| formula | space group | system | method | remark | E$_{f}$ [eV] |
|---|---|---|---|---|---|
| Zr$_{3}$Li | #139 | neutral V$_{Li}$ defect, Zr-rich limit, 32-atom supercell | vdW-DF2 | doubtful: it includes the strain energy of another functional's geometry | 1.91 |
| GaPdRuHf | #119 | neutral Ga$_{Pd}$ defect, 32-atom simulation cell, with respect to the elemental phases | r²SCAN+SOC | doubtful: it includes the strain energy of another functional's geometry | 1.83 |
| GaIn$_{5}$P$_{6}$ | #5 | neutral V$_{P}$ defect (site 1 of 3), 36-atom simulation cell, with respect to the elemental phases | PBEsol | doubtful: it relaxed to a cell whose proportions differ from the given one's by over 8% | 2.42 |
| AlPd$_{3}$La$_{2}$Si$_{4}$ | #115 | neutral V$_{Si}$ defect (site 1 of 3), 40-atom simulation cell, with respect to the elemental phases | r²SCAN+SOC | - | 1.29 |
| zinc oxide | #160 | neutral H$_{i}$ defect, O-rich limit, 32-atom supercell | HSE06 | doubtful: it includes the strain energy of another functional's geometry | 1.82 |
| Sn$_{2}$Cd$_{2}$MgSe$_{5}$ | #8 | neutral V$_{Sn}$ defect (site 2 of 2), 30-atom simulation cell, with respect to the elemental phases | r²SCAN | - | 0.39 |
| ZnPdSr$_{2}$ | #160 | neutral Zn$_{i}$ defect, 28-atom simulation cell, with respect to the elemental phases | vdW-DF2 | doubtful: it includes the strain energy of another functional's geometry | -0.55 |
| CuNi$_{2}$Zr | #139 | neutral Zr$_{Ni}$ defect, 32-atom simulation cell, with respect to the elemental phases | r²SCAN | - | 2.04 |
| ZrHf$_{3}$S$_{6}$Se$_{2}$ | #156 | neutral V$_{S}$ defect (site 5 of 6), 36-atom simulation cell, with respect to the elemental phases | r²SCAN+D3(BJ) | - | 4.67 |
| IrRuMgGe | #216 | neutral V$_{Ge}$ defect, 32-atom simulation cell, with respect to the elemental phases | r²SCAN | - | 4.84 |
| Cu4In3Sn | Pmm2 | neutral Sn vacancy, 32-atom cell, from the pure elements | r²SCAN | - | 1.17 |
| Rb2CoNi2S4 | Fmmm | neutral Ni-on-Co antisite, 36-atom cell, from the pure elements | r²SCAN+rVV10 | - | -0.30 |